## Cs₂Cd₂SPo₂ [#12], (010)-oriented surface, film thickness 4.7 Å
r2SCAN+rVV10 results
ionization potential: 4.72 eV

## Cs₂MoOCl₅ [#107], (100)-oriented surface, film thickness 10.7 Å
HSE12s results
ionization potential: 7.09 eV

## CuInS₂ [#33], (010)-oriented surface, film thickness 3.9 Å
DFT (r2SCAN) results
ionization potential: 5.26 eV
observed: CuInS2 (I-42d): ionisation energy = 5.05 eV

## Mn₂Ag₂AlS₆ [#12], (010)-oriented surface, film thickness 10.1 Å
DFT (r2SCAN) results
ionization potential: 5.49 eV

## 2H-CdI₂ [#164], freestanding sheet, number of layers: 1
rev-vdW-DF2 results
ionization potential: 6.45 eV

## ordered GaSe₀.₅S₀.₅ [#8], freestanding sheet, number of layers: 1
rVV10 results
remark: doubtful
ionization potential: 6.05 eV

## RuFeP₄ [#10], (110)-oriented surface, film thickness 7.3 Å
HISS results
ionization potential: 5.19 eV

## In₂Al₂BAs₅ [#160], (112̄0)-oriented surface, film thickness 4.0 Å
DFT (PBEsol) results
ionization potential: 5.26 eV

## MgPb₄Se₅ [#12], (100)-oriented surface, film thickness 6.1 Å
vdW-DF-C09 results
ionization potential: 4.60 eV

## hexagonal diamond Si [P63/mmc], (10-11) surface, 4.4 Å film, hydrogen-capped
DFT (PBEsol) results
ionization potential: 5.07 eV

## θ-Al2O3 [C2/m], (100) surface, 11.5 Å film
DFT-LDA results
ionization potential: 7.19 eV

## ordered MoSe₀.₅S₁.₅ [#6], freestanding sheet, number of layers: 1
r2SCAN+D3(BJ) results
remark: doubtful
ionization potential: 6.17 eV

## SrHN [#107], (110)-oriented surface, film thickness 7.9 Å
HLE17 results
remark: doubtful: the cell's symmetry or starting geometry may have kept it from a lower structure
ionization potential: 3.03 eV

## ordered Mg₀.₄Zn₀.₆S [#119], (100)-oriented surface, film thickness 3.9 Å
hybrid DFT (HSE06) results
ionization potential: 7.08 eV

## CdIn₂GeAs₄ [#121], (100)-oriented surface, film thickness 9.0 Å
PBEsol+D3 results
ionization potential: 4.82 eV

## Ca₂CdSb₂ [#62], (010)-oriented surface, film thickness 9.2 Å
SG4 results
ionization potential: 3.92 eV

## Mg2CdSe2Te [Cmc21], (100) surface, 6.5 Å film
hybrid DFT (HSE06) results
ionization potential: 6.34 eV

## PbI₂ [#156], freestanding sheet, number of layers: 1
DFT (r2SCAN) results
ionization potential: 6.61 eV

## In₂Al₂AsSb₃ [#156], (112̄0)-oriented surface, film thickness 6.6 Å
hybrid DFT (HSE06) results
ionization potential: 5.40 eV

## CsVMo₂O₈, slab cut parallel to the (101̄0) plane, ~15 Å thick, outermost Mo replaced by W
DFT (r2SCAN) results
ionization potential: 4.53 eV

## LaMoO₄ [#15], (010)-oriented surface, film thickness 11.4 Å
hybrid DFT (HSE06) results
ionization potential: 4.12 eV

## Sr3Si2As4 [C2/c], (001) surface, 6.2 Å film
DFT (r2SCAN) results
ionization potential: 4.34 eV

## Ba2BiNbO6 [C2/m], (010) surface, 6.0 Å film
r2SCAN+rVV10 results
ionization potential: 5.61 eV

## ordered Ba₀.₂₅Sr₀.₇₅S [#123], (110)-oriented surface, film thickness 12.2 Å
DFT (PBEsol) results
ionization potential: 4.33 eV